First-principles data

amorphous gallium zinc oxide with an atomic Ga:Zn ratio of 1:2, Zn atom (bonded to 4 O at 1.87 to 2.09 Å) (the higher in coupling of 2 such), defect-free, quenched sample 3
functional: r²SCAN with semicore states
remark: such values missed their lab check; a learned potential made the glass
C_Q(⁶⁷Zn): 23.7 MHz

amorphous gallium zinc oxide with an atomic Ga:Zn ratio of 2:1, Zn atom (bonded to 4 O; 3.92 Å from the defect) at an O vacancy (charge 0; the missing O was bonded to 2 Ga and 1 Zn; nearest metals Zn at 1.5 Å, Ga at 1.6 Å, Ga at 1.8 Å, Ga at 3.1 Å and Ga at 3.3 Å)
functional: DFT (r2SCAN)
remark: such values missed their lab check; a learned potential made the glass
C_Q(⁶⁷Zn): 24.1 MHz
asymmetry parameter of the nuclear quadrupole interaction: 0.39

amorphous indium zinc oxide with an atomic In:Zn ratio of 1:5, Zn atom (bonded to 4 O and 1 H; to 4 O without the defect; 2.22 Å from the defect) at interstitial H (charge -1; as H on metal; nearest metals Zn at 1.7 Å, Zn at 1.8 Å, Zn at 2.2 Å, Zn at 2.7 Å and Zn at 2.7 Å)
functional: LAK on r²SCAN geometries
remark: such values missed their lab check; a learned potential made the glass; usually not the lowest form at this charge; the sign means little, as η is near 1
C_Q(⁶⁷Zn): 14.8 MHz

amorphous indium zinc oxide with an atomic In:Zn ratio of 1:3, Zn atom (bonded to 4 O at 1.94 to 1.99 Å), defect-free, quenched sample 6
functional: LAK on r²SCAN geometries
remark: such values missed their lab check; a learned potential made the glass
C_Q(⁶⁷Zn): -12.2 MHz

amorphous indium zinc oxide with an atomic In:Zn ratio of 1:2, Zn atom (bonded to 4 O; 2.62 Å from the defect) at interstitial H (charge +1; as a hydroxyl; nearest metals Zn at 2.5 Å, In at 2.6 Å, Zn at 2.6 Å, Zn at 2.6 Å and In at 3.0 Å)
functional: HSE06 on r²SCAN geometries
remark: such values missed their lab check; a learned potential made the glass; includes a lasting rearrangement of the glass
C_Q(⁶⁷Zn): 19.8 MHz

amorphous gallium zinc oxide with an atomic Ga:Zn ratio of 1:5, Zn atom (bonded to 4 O; 3.33 Å from the defect) at an O vacancy (charge +2; the missing O was bonded to 4 Zn; nearest metals Zn at 2.3 Å, Zn at 2.4 Å, Zn at 2.6 Å, Zn at 3.3 Å and Zn at 3.4 Å)
functional: LAK on r²SCAN geometries
remark: such values missed their lab check; a learned potential made the glass; the sign means little, as η is near 1
C_Q(⁶⁷Zn): 18.4 MHz

amorphous In-Ga-Zn-O (In:Ga:Zn = 2:1:3), Zn atom (bonded to 4 O; 2.57 Å from the defect) at an O vacancy holding two H (charge +2; as one H on metal and a hydroxyl; the missing O was bonded to 2 In and 2 Zn; nearest metals In at 2.1 Å, In at 2.2 Å, Zn at 2.6 Å, Zn at 3.1 Å and Zn at 3.2 Å)
functional: LAK on r²SCAN geometries
remark: such values missed their lab check; a learned potential made the glass
C_Q(⁶⁷Zn): -23.1 MHz

amorphous In-Ga-Zn oxide (In:Ga:Zn = 1:3:6), Zn atom (bonded to 4 O at 1.90 to 2.12 Å), defect-free, quenched sample 7
functional: LAK on r²SCAN geometries
remark: such values missed their lab check; a learned potential made the glass; the sign means little, as η is near 1
C_Q(⁶⁷Zn): -23.7 MHz

amorphous indium zinc oxide with an atomic In:Zn ratio of 1:1, Zn atom (bonded to 4 O; 2.85 Å from the defect) at an O vacancy with one H 2.3 Å away (charge -1; as H on metal; the missing O was bonded to 1 In and 3 Zn; the metals nearest to the vacant site are In at 1.9 Å, Zn at 2.0 Å, Zn at 2.2 Å, Zn at 2.2 Å and In at 3.0 Å)
functional: DFT (r2SCAN)
remark: such values missed their lab check; a learned potential made the glass; it may ionize in a larger cell; metals trap two of the electrons, and in HSE06 such forms are almost never as stable as charge +1
C_Q(⁶⁷Zn): 18.1 MHz
asymmetry parameter of the nuclear quadrupole interaction: 0.46

amorphous In-Ga-Zn-O (In:Ga:Zn = 1:3:2), Zn atom (bonded to 4 O; 3.92 Å from the defect) (the higher in coupling of 2 such) at an O vacancy holding one H (charge +1; as H on metal; the missing O was bonded to 1 Ga and 3 Zn; nearest metals Zn at 1.9 Å, Zn at 1.9 Å, Ga at 2.4 Å, Zn at 3.0 Å and Ga at 3.4 Å)
functional: LAK on r²SCAN geometries
remark: such values missed their lab check; a learned potential made the glass
C_Q(⁶⁷Zn): -12.8 MHz

amorphous gallium zinc oxide with an atomic Ga:Zn ratio of 1:1, Zn atom (with a share of the trapped electrons; neighbours O at 1.90, 2.03 and 2.11 Å; nearest metal Ga at 2.43 Å; 2.58 Å from the defect) at an O vacancy holding one H (charge -1; as H on metal; the missing O was bonded to 1 Ga and 3 Zn; nearest metals Zn at 1.7 Å, Zn at 1.9 Å, Ga at 2.2 Å, Zn at 2.6 Å and Ga at 3.2 Å)
functional: DFT (r2SCAN)
remark: such values missed their lab check; a learned potential made the glass; metals trap two of the electrons
C_Q(⁶⁷Zn): 34.6 MHz
asymmetry parameter of the nuclear quadrupole interaction: 0.61

amorphous In-Ga-Zn-O (In:Ga:Zn = 5:1:6), Zn atom (bonded to 4 O at 1.94 to 2.01 Å), defect-free, quenched sample 7
functional: r²SCAN with semicore states
remark: such values missed their lab check; a learned potential made the glass
C_Q(⁶⁷Zn): -11.6 MHz

glassy InGaZnO4, Zn atom (bonded to 4 O; 3.92 Å from the defect) at an O vacancy (charge +2; the missing O was bonded to 1 In, 1 Ga and 2 Zn; nearest metals Zn at 2.2 Å, Zn at 2.4 Å, Ga at 2.5 Å, In at 2.6 Å and Ga at 3.5 Å)
functional: LAK on r²SCAN geometries
remark: such values missed their lab check; a learned potential made the glass
C_Q(⁶⁷Zn): -19.4 MHz

amorphous In-Zn oxide (In:Zn = 2:1), Zn atom (bonded to 4 O; 3.86 Å from the defect) at an O vacancy (charge 0; the missing O was bonded to 4 In; nearest metals In at 1.4 Å, In at 2.0 Å, In at 2.4 Å, In at 2.8 Å and Zn at 3.7 Å)
functional: DFT (r2SCAN)
remark: such values missed their lab check; a learned potential made the glass
C_Q(⁶⁷Zn): 18.2 MHz
asymmetry parameter of the nuclear quadrupole interaction: 0.32